First-principles data

At the RPBE//rev-vdW-DF2 level, the (110) surface of PdAl [P213] (outer planes as cut: Pd/AlPd/Al/Al at depths of 0.0/0.7/1.4/1.8 Å) (remark: not checked against measurements) shows a work function of 4.40 eV.

At the DD-PBE0 + transition-state theory with r2SCAN prefactors level, V_O in a-In-Ga-Zn-O (In:Ga:Zn = 4:1:1) (N = 174 atoms, sample 2) (remark: a learned potential made the glass; not checked against measurements; the highest saddle's energy is only estimated; corrected for the glass's own relaxation) shows a log10 of the defect's diffusivity in cm²/s (charge +2, at 100 °C) of -21.7, a log10 of the defect's diffusivity in cm²/s (charge +2, at 200 °C) of -17.4, a log10 of the defect's diffusivity in cm²/s (charge +2, at 300 °C) of -14.7 and a log10 of the defect's diffusivity in cm²/s (charge +2, at 400 °C) of -12.8.

According to r2SCAN with half a core hole, an O atom (neighbours Ga at 1.88 Å (which has 4 O), Ga at 1.94 Å (4 O), Zn at 2.18 Å (4 O), In at 2.31 Å (5 O); 2.68 Å from the defect) at an O vacancy (charge +2; the missing O was bonded to 1 In, 2 Ga and 1 Zn; nearest metals In at 2.2 Å, Zn at 2.4 Å, Ga at 2.5 Å, Ga at 2.8 Å and In at 3.1 Å) in a-InGaZnO4 cooled at a rate of 3 × 10¹² K/s (1 eV broadening applied, energy calibrant: measured ZnO peak) (remark: such values missed their lab check; a learned potential made the glass) has an onset of the O K-edge absorption (where the cross-section reaches 0.25 Mb) of 532.29 eV, a centroid of the O K-edge absorption (over 528 to 548 eV) of 538.87 eV, a peak energy of the O K-edge absorption (1st of 3 peaks) of 535.1 eV, a peak energy of the O K-edge absorption (2nd of 3 peaks) of 538.3 eV and a peak energy of the O K-edge absorption (3rd of 3 peaks) of 542.8 eV.

At the r2SCAN level, aluminum at the Σ13 (320)[001] symmetric tilt boundary of face-centered cubic Cu (replacing copper 1.3 Å from the grain-boundary plane, one solute atom for every 0.69 nm²) (remark: this method missed its lab check) shows a segregation energy from a substitutional site in bulk Cu (negative if bound) of -0.05 eV.